Simulation summary

DFT (LDA) gives Ca3MgO4 (Pm-3m, no. 221) (remark: doubtful: it includes the strain energy of another functional's geometry) a ΔE_mix vs. Fm-3m CaO and Fm-3m MgO of 101.8 meV/atom.
PET-OMAD-S (machine-learned potential) gives CaMg3O4 (Pm-3m) a ΔE_mix vs. Fm-3m CaO and Fm-3m MgO of 125.0 meV/atom.